- SiBr2CH3/C54-TiSi2(111) (Si-terminated): rev-vdW-DF2 minimum adsorbate–surface Si–Ti distance 2.61 Å, shortest bond from adsorbate Si to surface Si 2.87 Å, intramolecular C–H bond length of the adsorbed species 1.10 Å, intramolecular C–Si bond length of the adsorbed species 1.89 Å, length of the longest Si-Br bond within the adsorbed species 2.37 Å